First-principles data

When a vacuum-separated Hf0.5Zr0.5O2 (-111) slab containing 2 cation layers and constructed from the monoclinic structure (space group P21/c) (alternating Hf and Zr planes, bare surfaces) is calculated with r2SCAN+rVV10 (remark: not checked against measurements), the cation interlayer distance d_1,2, counted from the higher-vacuum-level face is 3.173 angstrom.
When the reaction Mo(MeCp)(CO)2(NO) → Mo(MeCp)(CO)(NO)* + CO (Mo(MeCp)(CO)2(NO) = dicarbonyl(methylcyclopentadienyl)(nitrosyl)molybdenum) on silicon (100) surface, 2×1 dimer reconstruction, with one hydrogen atom on each dimer atom (at a gas pressure of 10 Pa, in a 1.18 nm² simulation cell) is calculated with transition-state theory on r2SCAN+rVV10 (remark: this method missed its lab check on sticking probabilities), the Arrhenius activation energy referenced to the adsorbed state at 250 °C is 1.46 eV, the log10 of the first-order pre-exponential factor for reaction of the adsorbed species in s⁻¹ at 250 °C is 12.7, the log10 of the surface reaction rate constant relative to the adsorbed state, k in s⁻¹, T = 250 °C is -1.4, the log10 of the backward rate constant (s⁻¹) at 250 °C is 4.6 and the log10 γ (γ = reaction probability per collision) at 250 °C is -14.7.